When aqueous-phase [Ba(C2H4NO2)(H2O)8]+ (capped square antiprismatic, singlet, ligand bound by 1 carboxyl O; ligand, in any protonation state: glycinate) is calculated with B3LYP-D4/C-PCM with no outer waters, the distance from the Ba center to the coordinated carboxyl oxygen is 2.796 Å, the shortest Ba–O(aqua) bond length is 2.819 Å and the longest Ba–OH2 bond length is 2.929 Å.